Calculated properties

Task: estimate the BEEF-vdW result for a substitutional In impurity at the Ga site (In_{Ga}) (site 5 of 7) in Ga7P3As3Sb (R3m) (1-in-21 replacement) (remark: doubtful: it includes the strain energy of another functional's geometry).
Answer: substitution energy 0.3 eV

Q: What does r2SCAN+rVV10 give for a substitutional Cu impurity at the Ni site (Cu_{Ni}) (next to 5 Co, 4 Ni and 3 Pd) in Co4Pd3Ni3 intermetallic (Cm) (1-in-9 replacement) (remark: doubtful: it includes the strain energy of another functional's geometry)?
A: The substitution energy is 0.1 eV.

Q: What does SevenNet-l3i5 (machine-learned potential) give for a substitutional Y impurity at the Sc site (Y_{Sc}) in Lu2ScAlO6 (lutetium scandium aluminum oxide) (C2/m) (1-in-4 replacement)?
A: The substitution energy is 0.9 eV.

Q: What does HSE06 give for a substitutional Sb impurity at the Se site (Sb_{Se}) (site 6 of 6) in TiMo2Se6 (titanium molybdenum selenide) (P3m1) (1-in-24 replacement) (remark: doubtful: it includes the strain energy of another functional's geometry)?
A: The substitution energy is 2.2 eV.

Task: estimate the r2SCAN result for Cd substituting for Pt (site 1 of 2) in D024 TiPt3 (P63/mmc) (1 in 24).
Answer: substitution energy 1.2 eV

Q: What does SevenNet-l3i5 (machine-learned potential) give for a substitutional H impurity at the O site (H_{O}) (6-fold site) in T′-phase lanthanum cuprate (1-in-20 replacement)?
A: The substitution energy is 2.1 eV.

Task: estimate the r2SCAN result for a substitutional Zn impurity at the Bi site (Zn_{Bi}) in Sr2Bi2O5 (strontium bismuth oxide) (P21/c) (1-in-8 replacement).
Answer: substitution energy 1.4 eV

Task: estimate the PBEsol result for a substitutional Sn impurity at the As site (Sn_{As}) in ordered CoAs0.25Sb0.75 (Pmm2) (1-in-4 replacement).
Answer: substitution energy 0.1 eV

Q: What does PBEsol give for a substitutional Ti impurity at the Nb site (Ti_{Nb}) (next to 4 Ge, 4 Nb, 4 Ni and 1 Si) in ordered NbNiGe0.5Si0.5 (P4mm) (1-in-8 replacement)?
A: The substitution energy is -0.3 eV.

Task: estimate the LDA result for a substitutional Pb impurity at the In site (Pb_{In}) in ScZr9In2 intermetallic (P4/mmm) (1-in-4 replacement) (remark: doubtful: it includes the strain energy of another functional's geometry).
Answer: substitution energy 0.2 eV

Task: estimate the r2SCAN+D3(BJ)-ATM+SOC result for a substitutional Ge impurity at the Ga site (Ge_{Ga}) in Y2IrGa3 intermetallic (P63/mmc) (1-in-18 replacement) (remark: doubtful: it includes the strain energy of another functional's geometry).
Answer: substitution energy 0.5 eV

Task: estimate the vdW-DF2 result for a substitutional Si impurity at the Al site (Si_{Al}) (site 1 of 3) in ordered In0.5Al1.5BP3 (P3m1) (1-in-9 replacement).
Answer: substitution energy 2.1 eV

Task: estimate the PBEsol result for a substitutional La impurity at the Sr site (La_{Sr}) in Pd4Sr2GeAs3 (C222) (1-in-6 replacement).
Answer: substitution energy -0.9 eV

Q: What does SevenNet-l3i5 (machine-learned potential) give for a substitutional Hf impurity at the Cu site (Hf_{Cu}) in Ba2CuO3 (barium copper oxide) (Immm) (1-in-5 replacement)?
A: The substitution energy is -5.0 eV.

Q: What does LDA give for a substitutional Li impurity at the Zn site (Li_{Zn}) in TiAu3Zn2 intermetallic (P4/mmm) (1-in-8 replacement) (remark: doubtful: it includes the strain energy of another functional's geometry)?
A: The substitution energy is -0.7 eV.

Q: What does r2SCAN+rVV10 give for Sb substituting for Te (next to 1 Ag, 1 Cu and 2 In) in Ag3CuIn4Te8 (P-4) (1 in 16)?
A: The substitution energy is 1.1 eV.